Simulation summary

| Formula | Symmetry | System | Functional | E_surf [J m⁻²] |
|---|---|---|---|---|
| tetragonal SrRuO4(112) surface | No. 88 | terminated by O over O | r2SCAN | 0.55 |
| tetragonal PtGaCrO6(110) surface | No. 102 | terminated by 3 O over Pt2Ga2Cr2O6 | r2SCAN | 1.08 |